compound, system, method, remark, result
"free-standing ZrO2 slab (parent phase: monoclinic P21/c, orientation: (-101), cation layers: 8)", with 3 × (O replaced by NH) on each face per 35 Å² cell, one-shot HSE06 on r2SCAN+rVV10 orbitals and geometries, this method missed its lab check; sensitive to the arrangement of H; the k-mesh can miss a band edge, ionization energy from the bulk VBM averaged over both surfaces 6.20 eV
a free-standing (111) film of 5 cation layers cut from polar orthorhombic (Pca21) HfO2, "polar axis c, with 4 HF taken up on each face per 45 Å² cell", one-shot HSE06 on r2SCAN+rVV10 orbitals and geometries, not checked against measurements; some molecules are loosely bound and turn easily; sensitive to the arrangement of H; the k-mesh can miss a band edge, ionization potential E_vac − E_VBM at the positively polarized surface 6.55 eV; ionization energy (IE) at the face with negative polarization charge 9.17 eV; depth of the conduction band minimum below the vacuum level of the positive polar face 1.46 eV; electron affinity (EA) on the face with negative polarisation charge 4.09 eV; theoretical Eg (counting any surface states) 5.09 eV
"free-standing Hf0.5Zr0.5O2 slab (parent phase: monoclinic P21/c, orientation: (-111), cation layers: 5)", "Hf and Zr in alternate planes, at -3% biaxial strain, bare", r2SCAN+rVV10, not checked against measurements; the k-mesh can miss a band edge, ionisation energy on the higher-vacuum-level side 7.13 eV; surface ionization potential on the side where the vacuum level lies lower 7.05 eV; EA (higher-vacuum-level surface) 3.01 eV; χ (surface with lower E_vac) 2.93 eV; theoretical Eg (counting any surface states) 4.12 eV